First-principles data

Compound  System  Method  Remark  Thermochemical onset at 0 K [eV]
the gas-phase dissociative ionization e⁻ + Ti(tBu)Cl3 → TiCl3⁺ + tBu + 2 e⁻  -  B2GP-PLYP-D3(BJ)//ωB97X-D3(BJ)  not checked against measurements  10.95
the gas-phase ion-pair formation e⁻ + MoO2(OEt) → MoO2⁻ + OEt⁺ (rearranged) + e⁻  -  ωB97M-V//ωB97X-D3(BJ)  not checked against measurements  8.58
gas-phase dissociative electron attachment e⁻ + RhCp(NMe3) → Rh(NMe3) + Cp⁻  -  PBE0-D3(BJ)//ωB97X-D3(BJ)  not checked against measurements  1.72
dissociative electron capture by gaseous C₂H₃Cl to give CHClCH + H⁻  parent molecule: chloroethylene  PBE0-D3(BJ)//ωB97X-D3(BJ)  not checked against measurements  4.05
gas-phase dissociative ionization e⁻ + tBuCOOH → (CH3)3CCO2 + H⁺ + 2 e⁻  parent molecule: pivalic acid  ωB97M-V//ωB97X-D3(BJ)  -  18.11
gas-phase dissociative electron attachment e⁻ + InCl(NEtMe) → InCl + NEtMe⁻  -  ωB97M-V//ωB97X-D3(BJ)  not checked against measurements  -0.06
gas-phase dissociative ionization e⁻ + TeH(tBu) → Te(tBu) + H⁺ + 2 e⁻  -  PBE0-D3(BJ)//ωB97X-D3(BJ)  not checked against measurements  16.30
gas-phase dissociative electron attachment e⁻ + W(NtBu)2(NMe2) → W(NtBu)2 + NMe2⁻  -  B2GP-PLYP-D3(BJ)//ωB97X-D3(BJ)  not checked against measurements  3.55
dissociative (e,2e) ionization of gas-phase RuCl(OH) to OH⁺ and neutral RuCl  -  B2GP-PLYP-D3(BJ)//ωB97X-D3(BJ)  not checked against measurements  16.71
the gas-phase ion-pair formation e⁻ + HfH(vinyl)3 → HfH(vinyl)2⁺ + C2H3⁻ + e⁻  -  CCSD(T)//ωB97X-D3(BJ)  not checked against measurements  9.30
the gas-phase dissociative electron attachment e⁻ + InMe2(NHMe) → InMe(NHMe) + CH3⁻  -  PBE0-D3(BJ)//ωB97X-D3(BJ)  not checked against measurements  2.70
gas-phase dissociative ionization e⁻ + GaF3(NCMe) → GaF3 + MeCN⁺ + 2 e⁻  NCMe: acetonitrile  r²SCAN-D4//ωB97X-D3(BJ)  not checked against measurements  12.88
O-loss channel forming SiF₃⁻ in DEA to gaseous SiF₃O  -  PBE0-D3(BJ)//ωB97X-D3(BJ)  not checked against measurements  2.51
gas-phase dissociative ionization e⁻ + Ga(NMe2) → Ga + NMe2⁺ + 2 e⁻  -  B2GP-PLYP-D3(BJ)//ωB97X-D3(BJ)  not checked against measurements; a ground state's spin is unsure; the ion is taken intact, though it has a lower isomer  12.01
reaction Ge(SiH₃)(g) + e⁻ → Ge⁻(g) + SiH₃(g)  -  B2GP-PLYP-D3(BJ)//ωB97X-D3(BJ)  not checked against measurements  1.18
gas-phase dissociative ionization e⁻ + MoEtCl → MoCl + C2H5⁺ + 2 e⁻  -  ωB97M-V//ωB97X-D3(BJ)  not checked against measurements  10.46